MACE-MPA-0 (machine-learned potential) gives In2PSb (P3m1) (ε_biax = +0.5% in the (0001) plane) a strain energy per atom of 0.472 meV per atom and a mean in-plane normal stress in the tension-positive convention of 0.483 GPa. PBE gives Ti2SrBaO6 (Fm-3m) (under uniaxial strain of +1.6% in the [001] direction, other dimensions fixed) a strain energy per atom of 2.713 meV per atom and a σ_uniaxial (tensile > 0) of 4.337 GPa. PET-OMat-S (machine-learned potential) gives Co2P (Fm-3m) (+2.25% biaxial strain in the (001) plane) a strain energy per atom of 17.11 meV per atom and a mean in-plane normal stress in the tension-positive convention of 10.14 GPa. optB88-vdW predicts that ZnMgO2 (P-4m2) (ε_biax = -0.75% in the (001) plane) has a strain energy per atom of 0.384 meV per atom and a mean in-plane normal stress in the tension-positive convention of -0.652 GPa. PBE gives AlGaIn2N4 (Cm) (ε_biax = +2% in the (001) plane) a strain energy per atom of 8.155 meV per atom and a mean in-plane normal stress in the tension-positive convention of 4.847 GPa. PET-OMAD-S (machine-learned potential) gives TiHfZrSr3O9 (Amm2) (biaxially strained by +1.5% in the (100) plane, cell otherwise fixed) a strain energy per atom of 6.766 meV per atom and a mean in-plane normal stress in the tension-positive convention of 5.286 GPa. PBE gives rock-salt SnSb (uniaxial [111] strain of -2%) a strain energy per atom of 1.467 meV per atom. PET-MAD-S 1.6 (machine-learned potential) predicts that V4HfC3 (P63/mmc) (uniaxial [0001] strain of -1%) has a strain energy per atom of 1.163 meV per atom and a σ_uniaxial (tensile > 0) of -3.304 GPa. r2SCAN predicts that alpha-quartz SiO2 (P3221) (-0.5% biaxial strain in the (0001) plane) has a strain energy per atom of 0.347 meV per atom and a mean in-plane normal stress in the tension-positive convention of -0.474 GPa. PBEsol gives Na3Cl2Br (P-6m2) (ε_biax = +1.5% in the (0001) plane) a strain energy per atom of 1.659 meV per atom and a mean in-plane normal stress in the tension-positive convention of 0.734 GPa. PBE predicts that cubic LaAlO3 (Pm-3m) (+0.75% shear strain between [110] and [001]) has a strain energy per atom of 0.295 meV per atom and a shear stress of 1.126 GPa. PBEsol predicts that AlGaN2 (P3m1) (ε_biax = -1% in the (0001) plane) has a strain energy per atom of 3.078 meV per atom and a mean in-plane normal stress in the tension-positive convention of -4.585 GPa.